According to r2SCAN, monoclinic Ga₄PAsBi₂ (Cm) has a Bi–neighbour distance averaged over the 4 closest atoms of 2.676 angstrom.